According to r2SCAN meta-GGA, an O atom (bonded to 2 In and 1 Ga; to 2 In and 2 Ga without the defect; 3.14 Å from the defect) at an O vacancy holding two H (charge 0; as two H on metals; the missing O was bonded to 1 In, 1 Ga and 2 Zn; nearest metals Ga at 1.9 Å, Zn at 2.1 Å, Zn at 3.1 Å, In at 3.3 Å and In at 3.4 Å) in InGaZnO₄ (amorphous, quench rate = 270 K/ps) (remark: not checked against measurements; a learned potential made the glass; includes a lasting rearrangement of the glass; with the core hole its sign may differ) has an initial-state ΔBE(O 1s) vs. the O mean in the defect-free film of 0.06 eV and an initial-state O 1s core-level binding energy shift relative to the same atom in the defect-free structure of -0.49 eV.